Calculated properties

PBE0-D3(BJ)//ωB97X-D3(BJ) (ωB97X-V for some structures) predicts that the product complex of the gas-phase ligand exchange NiCl2 + Al(N(CH3)2)3 → Ni(N(CH3)2)Cl + Al(N(CH3)2)2Cl (triplet) (remark: not checked against measurements) has a 298 K enthalpy referenced to the isolated reactants of -244.7 kJ mol⁻¹.
r2SCAN-D4//ωB97X-D3(BJ) predicts that the reactant complex of the gas-phase oxidative addition Rh(MeCp) + CH3CH2I → Rh(C2H5)(MeCp)I (on the triplet surface) (remark: not checked against measurements) has a 298 K enthalpy referenced to the isolated reactants of -117.5 kJ mol⁻¹.
PW6B95-D3(BJ)//ωB97X-D3(BJ) gives the post-reaction complex of the gas-phase protolysis PtF₆ + HBr → PtBrF₅ + HF (on the triplet surface) (remark: not checked against measurements; strong spin-orbit coupling is left out) a 298 K enthalpy referenced to the isolated reactants of -171.7 kJ mol⁻¹.
r2SCAN-D4//ωB97X-D3(BJ) gives an intermediate of the gas-phase abstraction Ti(N(CH3)2)2Cl2 + H → Ti(N(CH3)2)2Cl + HCl (doublet, with both the old and the new bonds, off the path) (remark: not checked against measurements) a 298 K enthalpy referenced to the isolated reactants of -6.1 kJ mol⁻¹.
PW6B95-D3(BJ)//ωB97X-D3(BJ) gives the product complex of the gas-phase protolysis Ru(dmpd)2 + CH3OH → Ru(CH3O)(dmpd) + Hdmpd (singlet; Hdmpd: 2,4-dimethyl-1,3-pentadiene, dmpd: 2,4-dimethylpentadienyl) (remark: not checked against measurements) a 298 K enthalpy referenced to the isolated reactants of 45.4 kJ mol⁻¹.
ωB97M-V//ωB97X-D3(BJ) gives the entrance complex for the GeH₃ + OH abstraction channel of the gas-phase O + GeH₄ reaction (on the triplet surface) (remark: not checked against measurements) a 298 K enthalpy referenced to the isolated reactants of -2.0 kJ mol⁻¹.
ωB97M-V//ωB97X-D3(BJ) predicts that the reactant complex of the gas-phase abstraction Ir(Me-amd)(CO)2 + OH → Ir(CH3NC(CH2)NCH3)(CO)2 + H2O (doublet; Me-amd: N,N'-dimethylacetamidinate) (remark: not checked against measurements) has a 298 K enthalpy referenced to the isolated reactants of -124.2 kJ mol⁻¹.
PW6B95-D3(BJ)//ωB97X-D3(BJ) predicts that the reactant complex of the gas-phase protolysis Cu(iPr-amd) + HN(CH3)2 → Cu(N(CH3)2) + HiPr-amd (singlet; HiPr-amd: N,N'-diisopropylacetamidine, iPr-amd: N,N'-diisopropylacetamidinate) (remark: not checked against measurements) has a 298 K enthalpy referenced to the isolated reactants of -121.3 kJ mol⁻¹.
ωB97M-V//ωB97X-D3(BJ) gives the reactant complex of the gas-phase ligand exchange Hf(N(CH3)2)4 + AlH(CH3)2 → HfH(N(CH3)2)3 + Al(N(CH3)2)(CH3)2 (spin singlet) (remark: not checked against measurements) a 298 K enthalpy referenced to the isolated reactants of -122.3 kJ mol⁻¹.
ωB97M-V//ωB97X-D3(BJ) predicts that the reactant complex of the gas-phase abstraction V(N(CH3)2)4 + CH3 → V(CH3NCH2)(N(CH3)2)3 + CH4 (triplet) (remark: not checked against measurements) has a 298 K enthalpy referenced to the isolated reactants of -5.6 kJ mol⁻¹.
ωB97M-V//ωB97X-D3(BJ) gives the reactant complex of the gas-phase oxygen transfer TaHCp2 + N2O → TaH(O)Cp2 + N2 (on the triplet surface) (remark: not checked against measurements; strong spin-orbit coupling is left out) a 298 K enthalpy referenced to the isolated reactants of -36.2 kJ mol⁻¹.
PW6B95-D3(BJ)//ωB97X-D3(BJ) predicts that the reactant complex of the gas-phase protolysis VOCl3 + N2H4 → VO(NH2NH)Cl2 + HCl (singlet) (remark: not checked against measurements) has a 298 K enthalpy referenced to the isolated reactants of -69.5 kJ mol⁻¹.
ωB97M-V//ωB97X-D3(BJ) gives the reactant complex of the gas-phase ligand exchange ScCp3 + AlCl3 → ScCp2Cl + AlCpCl2 (spin singlet) (remark: not checked against measurements) a 298 K enthalpy referenced to the isolated reactants of -109.1 kJ mol⁻¹.
r2SCAN-D4//ωB97X-D3(BJ) predicts that the reactant complex of the gas-phase protolysis Sc(N(CH₃)₂)3 + N₂H₄ → Sc(N(CH₃)₂)2(NH₂NH) + HN(CH₃)₂ (spin singlet) (remark: not checked against measurements) has a 298 K enthalpy referenced to the isolated reactants of -115.2 kJ mol⁻¹.
PW6B95-D3(BJ)//ωB97X-D3(BJ) gives the prereaction complex for gas-phase formation of RuH₃I(PF₃)₃ from RuH₂(PF₃)₃ and HI by oxidative addition (OA) (spin singlet) (remark: not checked against measurements) a 298 K enthalpy referenced to the isolated reactants of -83.4 kJ mol⁻¹.
PBE0-D3(BJ)//ωB97X-D3(BJ) predicts that the pre-reaction complex of the gas-phase protolysis Ti(CH₃O)₃I + CH₃OH → Ti(CH₃O)₄ + HI (spin singlet) (remark: not checked against measurements) has a 298 K enthalpy referenced to the isolated reactants of -41.3 kJ mol⁻¹.
PBE0-D3(BJ)//ωB97X-D3(BJ) predicts that the pre-reaction complex of the gas-phase protolysis RuCl₂(CO)₃ + HI → RuClI(CO)₃ + HCl (spin singlet) (remark: not checked against measurements) has a 298 K enthalpy referenced to the isolated reactants of -61.5 kJ mol⁻¹.
PW6B95-D3(BJ)//ωB97X-D3(BJ) predicts that an intermediate of the gas-phase ligand exchange Ni(EtCp)2 + Al(CH3)3 → Ni(EtCp)(CH3) + Al(EtCp)(CH3)2 (2S + 1 = 3, old and new bonds coexisting) (remark: not checked against measurements) has a 298 K enthalpy referenced to the isolated reactants of 7.2 kJ mol⁻¹.
ωB97M-V//ωB97X-D3(BJ) predicts that the reactant complex of the gas-phase protolysis AlH(CH3)2 + (CH3)3CNH2 → Al((CH3)3CNH)(CH3)2 + H2 (singlet) (remark: not checked against measurements) has a 298 K enthalpy referenced to the isolated reactants of -116.0 kJ mol⁻¹.
ωB97M-V//ωB97X-D3(BJ) gives the reactant complex of the gas-phase abstraction Ti(N(CH3)2)2Cl2 + Cl → Ti(CH3NCH2)(N(CH3)2)Cl2 + HCl (S = 1/2) (remark: not checked against measurements) a 298 K enthalpy referenced to the isolated reactants of -157.0 kJ mol⁻¹.
PBE0-D3(BJ)//ωB97X-D3(BJ) gives the reactant complex of the gas-phase ligand exchange Ru(Me-amd)2(CO)2 + SiH2I2 → Ru(Me-amd)I(CO)2 + SiH2IN(C(CH3)(NCH3))(CH3) (singlet; Me-amd: N,N'-dimethylacetamidinate) (remark: not checked against measurements) a 298 K enthalpy referenced to the isolated reactants of -52.2 kJ mol⁻¹.
ωB97M-V//ωB97X-D3(BJ) gives the reactant-side complex (gas-phase ligand exchange, Ta(CH₃)₃Cl₂ + Ga(CH₃)₃ → Ta(CH₃)₄Cl + Ga(CH₃)₂Cl) (spin singlet) (remark: not checked against measurements) a 298 K enthalpy referenced to the isolated reactants of 11.6 kJ mol⁻¹.
PW6B95-D3(BJ)//ωB97X-D3(BJ) gives the reactant complex of the gas-phase ligand exchange SiH3N(CH3)2 + Ga(CH3)3 → SiH2(CH3)(N(CH3)2) + GaH(CH3)2 (singlet) (remark: not checked against measurements) a 298 K enthalpy referenced to the isolated reactants of -61.8 kJ mol⁻¹.
r2SCAN-D4//ωB97X-D3(BJ) gives the pre-reaction complex of the gas-phase protolysis Nb(CH₃O)₅ + HCl → Nb(CH₃O)₄Cl + CH₃OH (spin singlet) (remark: not checked against measurements) a 298 K enthalpy referenced to the isolated reactants of -34.3 kJ mol⁻¹.
ωB97M-V//ωB97X-D3(BJ) gives an intermediate species in the vapor-phase ligand exchange of WOF₄ with Ga(CH₃)₃ producing WO(CH₃)F₃ and Ga(CH₃)₂F (singlet spin state, has both the bonds the reaction breaks and those it forms, lies off the path) (remark: not checked against measurements) a 298 K enthalpy referenced to the isolated reactants of -36.0 kJ mol⁻¹.
PBE0-D3(BJ)//ωB97X-D3(BJ) predicts that an intermediate species in the vapor-phase ligand exchange of HfH(CH₃O)₃ with BH₃ producing HfH₂(CH₃O)₂ and BH₂OCH₃ (on the singlet surface, new bonds made with the old ones still present) (remark: not checked against measurements) has a 298 K enthalpy referenced to the isolated reactants of -133.7 kJ mol⁻¹.
r2SCAN-D4//ωB97X-D3(BJ) gives the reactant complex of the gas-phase protolysis Ta(OH)I4 + H2O → Ta(OH)2I3 + HI (singlet) (remark: not checked against measurements) a 298 K enthalpy referenced to the isolated reactants of -67.9 kJ mol⁻¹.
ωB97M-V//ωB97X-D3(BJ) predicts that the reactant complex of the gas-phase ligand exchange YCl3 + SiH3N(CH3)2 → Y(N(CH3)2)Cl2 + SiH3Cl (singlet) (remark: not checked against measurements) has a 298 K enthalpy referenced to the isolated reactants of -142.0 kJ mol⁻¹.
ωB97M-V//ωB97X-D3(BJ) predicts that the product complex of the gas-phase protolysis NbCp(CO)4 + HI → NbI(CO)4 + CpH (singlet) (remark: not checked against measurements) has a 298 K enthalpy referenced to the isolated reactants of -8.0 kJ mol⁻¹.
ωB97M-V//ωB97X-D3(BJ) gives the reactant complex of the gas-phase abstraction Mo((CH3)3CN)2Cl2 + H → Mo(CH3C(CH2)(CH3)N)((CH3)3CN)Cl2 + H2 (S = 1/2) (remark: not checked against measurements) a 298 K enthalpy referenced to the isolated reactants of 2.2 kJ mol⁻¹.
ωB97M-V//ωB97X-D3(BJ) gives the reactant complex of the gas-phase protolysis Zr(N(CH3)2)4 + CH3OH → Zr(N(CH3)2)3(CH3O) + HN(CH3)2 (singlet) (remark: not checked against measurements) a 298 K enthalpy referenced to the isolated reactants of -46.0 kJ mol⁻¹.
ωB97M-V//ωB97X-D3(BJ) predicts that an intermediate of the gas-phase ligand exchange MoOCl3 + Al(N(CH3)2)3 → MoO(N(CH3)2)Cl2 + Al(N(CH3)2)2Cl (doublet, with both the old and the new bonds) (remark: not checked against measurements) has a 298 K enthalpy referenced to the isolated reactants of -197.9 kJ mol⁻¹.